formula & symmetry & case & method & result \\
\hline
La2Y2Sc2O9 & Cm & Ti substituting for Y (5-fold site), 1 in 4 & LDA+U & cell spin magnetic moment 1 μ_B; maximum local spin moment 0.124 μ_B \\
In2 N3 Sc1 & P-3m1 & - & DFT-r2SCAN & unit cell dimension a 3.269 Å; unit cell dimension c 7.909 Å \\
LaIrAl2 & R3m & - & DFT (LDA) & electronic DOS in a window of about ±0.4 eV centered on the Fermi energy 0.704 states/eV per atom \\
CaPtZn3 & Cmcm & - & DFT-PBEsol & heat of formation -0.44 eV/atom \\
S7 Se1 Sn2 W2 & Cm & neutral S vacancy (site 2 of 5), 36-atom host supercell & DFT-PBEsol & electronic DOS in a window of about ±0.4 eV centered on the Fermi energy 0.327 states/eV per atom \\
Cs5Nb2S4Cl9 & Immm & Mo substituting for Nb, 1 in 4 & DFT-r2SCAN & cell spin magnetic moment 1 μ_B; maximum local spin moment 0.763 μ_B \\
Ga1 In3 N5 Sc1 & R3m & neutral In vacancy (site 2 of 3), 30-atom host supercell & DD-r2SCANH & theoretical largest energy gap near the Fermi level 1.083 eV; theoretical highest occupied to lowest unoccupied eigenvalue gap 1.083 eV; cell spin magnetic moment 3 μ_B; maximum local spin moment 0.804 μ_B \\
Pd4Ag & R-3m & (10-11) surface, 9.5 Å film & DFT-PBEsol & vacuum work function 4.98 eV \\